Computed values

We ran RPBE//PBE0-D3(BJ) on the gas-phase reaction SiClF3 → SiF3 + Cl and found that its reaction enthalpy at 298 K is 443.4 kJ/mol.

We ran PBE0-D3(BJ)//ωB97X-D3(BJ) on the reaction of SiH3N(CH3)2 with CH3OH to form SiH3OCH3 and HN(CH3)2 in the gas phase and found that its reaction enthalpy at 298 K is -37.2 kJ/mol.

We ran r2SCAN-D4//PBE0-D3(BJ) on the gas-phase reaction Ta(OEt)5 + H2S → Ta(OEt)4(SH) + EtOH (remark: not checked against measurements) and found that its reaction enthalpy at 298 K is 20.9 kJ/mol.

When the gas-phase reaction SiH3(NEt2) → SiH4 + EtN=CHMe is calculated with ωB97M-V//PBE0-D3(BJ) (remark: not checked against measurements), the reaction enthalpy at 298 K is 113.1 kJ/mol, the Gibbs energy of reaction at 298 K and 1 bar is 69 kJ/mol, the Gibbs energy of reaction at 500 K and 1 bar is 38 kJ/mol and the Gibbs energy of reaction at 700 K and 1 bar is 7 kJ/mol.

We ran r2SCAN+rVV10//PBE0-D3(BJ) on the gas-phase reaction cyclo[CH2CH2CH2CH2CH2CH2CHCH] → cyclo[CH2CH2CH2CHCHCH2CHCH] + H2 (remark: not checked against measurements) and found that its reaction enthalpy at 298 K is 110.6 kJ/mol.

When the gas-phase reaction Al(CH2CHCH2)Cl2 → AlHCl2 + CH2CCH2 is calculated with r2SCAN-D4//PBE0-D3(BJ) (remark: not checked against measurements), the reaction enthalpy at 298 K is 171.5 kJ/mol.

We ran ωB97M-V//PBE0-D3(BJ) on the gas-phase reaction InBr3 + H2O → InBr2(OH) + HBr (remark: not checked against measurements) and found that its reaction enthalpy at 298 K is 97.9 kJ/mol, its Gibbs energy of reaction at 298 K and 1 bar is 94 kJ/mol, its Gibbs energy of reaction at 500 K and 1 bar is 90 kJ/mol and its Gibbs energy of reaction at 700 K and 1 bar is 85 kJ/mol.

We ran r2SCAN-D4//ωB97X-D3(BJ) on the gas-phase silylation Ir(MeCp)(chd) + SiH4 → Ir(SiH3)(chd) + MeCpH (MeCpH: 1-methylcyclopentadiene, chd: 1,3-cyclohexadiene) (remark: not checked against measurements) and found that its reaction enthalpy at 298 K is 192.5 kJ/mol.

We ran PBE0-D3(BJ)//ωB97X-D3(BJ) on the vapor-phase conversion of Ga(C2H5)3 and Al(CH3)3 into Ga(C2H5)2(CH3) and Al(C2H5)(CH3)2 by exchange of ligands (remark: not checked against measurements) and found that its reaction enthalpy at 298 K is 2.6 kJ/mol.

We ran PBE0-D3(BJ) on the gas-phase reaction Ir(hfac)(cod) + H2 → IrH(cod) + Hhfac (cod: 1,5-cyclooctadiene, hfac: hexafluoroacetylacetonato) (remark: not checked against measurements) and found that its reaction enthalpy at 298 K is 197.4 kJ/mol and its reaction entropy at 298 K and 1 bar is 91 J/(mol K).

When the gas-phase reaction Ru(C2H5)Cp(CO) + Si(NH2)4 → RuH(NHSi(NH2)3)(C2H5)Cp(CO) (second reactant: a molecular model of an amino group; surface modeled: silicon nitride) is calculated with PW6B95-D3(BJ)//ωB97X-D3(BJ) (remark: not checked against measurements; a species has a lower, rearranged form), the reaction enthalpy at 298 K is 73.3 kJ/mol.

We ran ωB97M(2)//PBE0-D3(BJ) on the gas-phase reaction MoMe6 + H2O → MoMe5(OH) + CH4 (remark: not checked against measurements) and found that its reaction enthalpy at 298 K is -130.5 kJ/mol.

We ran ωB97M-V//PBE0-D3(BJ) on the gas-phase reaction InCl2(NHiPr) → InHCl2 + HN=CMe2 (remark: not checked against measurements) and found that its reaction enthalpy at 298 K is 78.4 kJ/mol, its Gibbs energy of reaction at 298 K and 1 bar is 28 kJ/mol, its Gibbs energy of reaction at 500 K and 1 bar is -10 kJ/mol and its Gibbs energy of reaction at 700 K and 1 bar is -47 kJ/mol.

We ran ωB97M(2)//PBE0-D3(BJ) on the gas-phase reaction Ti(MeCp)(NMe2)3 → Ti(MeCp)H(NMe2)2 + MeN=CH2 (remark: not checked against measurements) and found that its reaction enthalpy at 298 K is 173.2 kJ/mol.

When the gas-phase ligand exchange Rh(C2H4)2Cp + AlH3 → RhH(C2H4)2 + AlH2Cp is calculated with ωB97M-V//ωB97X-D3(BJ) (remark: not checked against measurements), the reaction enthalpy at 298 K is 82.8 kJ/mol, the Gibbs energy of reaction at 100 °C and 1 bar is 67.4 kJ/mol, the Gibbs energy of reaction at 200 °C and 1 bar is 63.2 kJ/mol, the Gibbs energy of reaction at 300 °C and 1 bar is 59.1 kJ/mol and the Gibbs energy of reaction at 400 °C and 1 bar is 54.9 kJ/mol.

When the gas-phase reaction Al(CH3CH(CH2)CH3)2I → AlH(CH3CH(CH2)CH3)I + CH3C(CH2)CH3 is calculated with RPBE//PBE0-D3(BJ) (remark: the same calculation in ωB97M-V missed its lab check), the reaction enthalpy at 298 K is 71.6 kJ/mol.

We ran rev-vdW-DF2//PBE0-D3(BJ) on the gas-phase reaction Al(CH3CH(CH3)O)(N(CH3)2)2 → Al(CH3CH(CH3)O)(N(CH3)2) + N(CH3)2 (remark: not checked against measurements) and found that its reaction enthalpy at 298 K is 351.8 kJ/mol.

When the gas-phase reaction Al(CH3CH(CH2)CH3)Br2 → AlHBr2 + CH3C(CH2)CH3 is calculated with ωB97M-V//PBE0-D3(BJ) (remark: this method missed its lab check), the reaction enthalpy at 298 K is 115.1 kJ/mol.

When the gas-phase reaction SiI2(CH3)2 → SiI(CH3)2 + I is calculated with r2SCAN+rVV10//PBE0-D3(BJ), the reaction enthalpy at 298 K is 305.3 kJ/mol.

We ran ωB97M-V//ωB97X-D3(BJ) on the vapor-phase conversion of NbF5 and Si2H6 into NbHF4 and SiH3SiH2F by exchange of ligands (remark: not checked against measurements) and found that its reaction enthalpy at 298 K is 41.5 kJ/mol, its Gibbs energy of reaction at 100 °C and 1 bar is 31.7 kJ/mol, its Gibbs energy of reaction at 200 °C and 1 bar is 29.2 kJ/mol, its Gibbs energy of reaction at 300 °C and 1 bar is 26.6 kJ/mol and its Gibbs energy of reaction at 400 °C and 1 bar is 24.1 kJ/mol.

We ran PBE0-D3(BJ) on the gas-phase reaction AlH2(hfac) → AlH(hfac) + H (hfac: hexafluoroacetylacetonate) (remark: not checked against measurements) and found that its reaction enthalpy at 298 K is 256.4 kJ/mol and its reaction entropy at 298 K and 1 bar is 106 J/(mol K).

We ran PBE0-D3(BJ)//ωB97X-D3(BJ) on the gas-phase addition MoO2Br2 + Si2H6 → Mo(SiH3O)2Br2 (remark: not checked against measurements) and found that its reaction enthalpy at 298 K is -163.2 kJ/mol.

When the gas-phase reaction Al(CH3CH(CH2)CH3)2(dmap) → Al(CH3CH(CH2)CH3)2 + dmap (dmap: 1-dimethylamino-2-propoxide) is calculated with ωB97M-V//PBE0-D3(BJ) (remark: not checked against measurements), the reaction enthalpy at 298 K is 587.6 kJ/mol.

When the gas-phase reaction Rh(MeCp)(cod) + H2 → RhH(cod) + MeCpH (cod: 1,5-cyclooctadiene) is calculated with ωB97M-V//PBE0-D3(BJ) (remark: not checked against measurements), the reaction enthalpy at 298 K is 207.2 kJ/mol, the Gibbs energy of reaction at 298 K and 1 bar is 184 kJ/mol, the Gibbs energy of reaction at 500 K and 1 bar is 167 kJ/mol and the Gibbs energy of reaction at 700 K and 1 bar is 152 kJ/mol.

When the addition channel of the gas-phase MoOCl4 + H2O reaction leading to Mo(OH)2Cl4 is calculated with PW6B95-D3(BJ)//ωB97X-D3(BJ) (remark: not checked against measurements), the reaction enthalpy at 298 K is 52.9 kJ/mol.

We ran PW6B95-D3(BJ)//ωB97X-D3(BJ) on the gas-phase reaction Si(CH3)2(N(CH3)2)2 + SiH(OSiH3)3 → SiH(CH3)2(N(CH3)2) + Si(OSiH3)3(N(CH3)2) (second reactant: a molecular model of a hydride; surface modeled: silica) (remark: not checked against measurements) and found that its reaction enthalpy at 298 K is -5.4 kJ/mol.

When the gas-phase reaction Si(OCH3)3(CH2CH2CH3) + C6H5OH → Si(OCH3)2(OC6H5)(CH2CH2CH3) + CH3OH (second reactant: a molecular model of a phenolic hydroxyl; surface modeled: an oxidised carbon mask, or a resist) is calculated with r2SCAN-D4//ωB97X-D3(BJ) (remark: not checked against measurements), the reaction enthalpy at 298 K is -0.1 kJ/mol.

When the gas-phase reaction CH3I → CH3 + I is calculated with PBE0-D3(BJ), the reaction enthalpy at 298 K is 231.3 kJ/mol and the reaction entropy at 298 K and 1 bar is 122 J/(mol K).

We ran r2SCAN-D4//PBE0-D3(BJ) on the gas-phase reaction ZnCl2 + H2O → ZnCl(OH) + HCl (remark: not checked against measurements) and found that its reaction enthalpy at 298 K is 83.6 kJ/mol.

We ran r2SCAN-D4//PBE0-D3(BJ) on the gas-phase reaction ZnHCl → Zn + HCl (remark: not checked against measurements) and found that its reaction enthalpy at 298 K is 135.3 kJ/mol.

When the gas-phase reaction V(NtBu)Et3 → V(NtBu)HEt2 + C2H4 is calculated with ωB97M-V//PBE0-D3(BJ) (remark: not checked against measurements), the reaction enthalpy at 298 K is 124.3 kJ/mol, the Gibbs energy of reaction at 298 K and 1 bar is 88 kJ/mol, the Gibbs energy of reaction at 500 K and 1 bar is 59 kJ/mol and the Gibbs energy of reaction at 700 K and 1 bar is 31 kJ/mol.

When the gas-phase reaction SiI3OC(CH3)(CHC(CH3)(O)) → SiI2OC(CH3)(CHC(CH3)(O)) + I is calculated with ωB97M-V//PBE0-D3(BJ), the reaction enthalpy at 298 K is 128.8 kJ/mol.